DFT results

Formula; Case; Functional; Remark; ε_vert(+1→0) − E_VBM(a-ZrO2) [eV]; Structural relaxation energy after vertical charging, q = +1 to q = 0 [eV]; ε_vert(0→+1) − E_VBM(a-ZrO2) [eV]; Structural relaxation energy after vertical charging, q = 0 to q = +1 [eV]; ΔQ between the relaxed geometries of charge states +1 and 0 [amu^½ Å]
near-interface oxygen vacancy in a-ZrO2/a-Al2O3; distance to interface 2 = 5.2 Å, in a-Al2O3, Al coordination number 3; hybrid DFT (HSE06); "one site in one model; a metastable level; this method missed its lab check; includes rebonding"; 4.95; 1.44; 1.90; 1.61; 7.0